Calculated properties

With r2SCAN+D3(BJ), we obtain for SnWMoSe6 (Cm) a mean bond length at the Se site for 2-fold coordination of 2.582 angstrom.

Calculations on CsTiSe2 (C2/c) with HSE06 yield a mean bond length at the Se site for 2-fold coordination of 2.455 angstrom.

With r²SCAN, we obtain for Ba2Ga2Al2Se5S3 (P1) a mean bond length at the Se site for 2-fold coordination of 2.409 angstrom.